First-principles data

At the r²SCAN level, Ba2MgCdZn2Se6 (C2/m) (+1.6% biaxial strain in the (010) plane, other dimensions held) shows a strain energy of 3.149 meV/atom and a mean biaxial stress (tension positive) of 1.163 GPa.
At the rVV10 level, TeAsCl (P6_3mc) (ε_[1-100] = -1.2%, uniaxial) shows a strain energy of 0.719 meV/atom and a σ (uniaxial, tension positive) of -0.696 GPa.
At the LDA level, GaAl4N2P3 (I-4m2) ((001) biaxial strain, ε = +0.8%) shows a strain energy of 0.918 meV/atom and a mean biaxial stress (tension positive) of 1.226 GPa.
According to r²SCAN+SOC, CdN6 (C2) (ε_[100] = -2.4%, uniaxial) has a strain energy of 0.797 meV/atom and a σ (uniaxial, tension positive) of -0.720 GPa.
According to r²SCAN+SOC, epsilon1-Cu3Ge (Pmmn) (+1.5% biaxial strain in the (001) plane) (remark: doubtful) has a strain energy of 2.892 meV/atom.
At the PET-OMat-S (machine-learned potential) level, AlBP2 (Pmn2_1) (ε_[100] = +0.75%, uniaxial) shows a strain energy of 0.505 meV/atom and a σ (uniaxial, tension positive) of 1.355 GPa.
At the rVV10 level, GeSb2Se4 (R-3m) (under uniaxial strain of -2.25% in the [0001] direction, other dimensions fixed) shows a strain energy of 2.413 meV/atom and a σ (uniaxial, tension positive) of -1.348 GPa.
At the PET-OMAD-S (machine-learned potential) level, wurtzite AlN (P63mc) (-2.25% biaxial strain in the (11-20) plane, other dimensions held) shows a strain energy of 16.10 meV/atom and a mean biaxial stress (tension positive) of -11.33 GPa.